According to TASK, an O vacancy near the interface of orthorhombic HfO2(100) on amorphous SiO2 (0.7 Å into the orthorhombic HfO2 from interface 1) (remark: one site in one model; the same calculation in HSE06 missed its lab check) has a position of the 0/-1 level above the valence-band top of orthorhombic HfO2 of 5.27 eV and a position of the -1/-2 level above the valence-band top of orthorhombic HfO2 of 5.74 eV.